DFT results

Formula	Space group	Functional	Result
Mg3Rh3CuZn2	P-62m	r²SCAN	hyperbolic bandwidth 0.00 eV; avg. Im ε_inter for λ from 800 to 2500 nm 31
CaNpP2	R-3m, No. 166	r²SCAN	absorption cross section per unit volume of a small sphere in water from 400 to 700 nm 13 μm²/μm³; absorption cross section per unit volume of a small sphere in water from 700 to 1350 nm 3.8 μm²/μm³
IrIn3	P4_2/mnm, No. 136	r²SCAN	V/N 22 Å³ per atom
Sn4O(PO4)2	P2_1/c, No. 14	r²SCAN	mean Bader charge on tin atoms 1.46 e; mean Bader charge on phosphorus atoms 3.87 e; mean Bader charge on oxygen atoms -1.51 e
Rb2CaCeSe4	P2/m, No. 10	r²SCAN+rVV10	mean Bader charge on rubidium atoms 0.79 e; mean Bader charge on calcium atoms 1.50 e; mean Bader charge on cerium atoms 1.87 e; mean Bader charge on selenium atoms -1.24 e
LuAuSi	P-6m2, No. 187	r²SCAN	B0 117 GPa
Ag2PdCl4 (silver tetrachloropalladate)	Cmce, No. 64	r²SCAN shifted to the HSE06 gap	RI at 589 nm (along a) 2.24; refractive index nb at 589 nm 2.28; index of refraction along c at a wavelength of 589 nm 2.30
NiCu	P63/mmc	r²SCAN	real part of the dielectric function at 633 nm -11; imaginary part of the dielectric function at 633 nm 22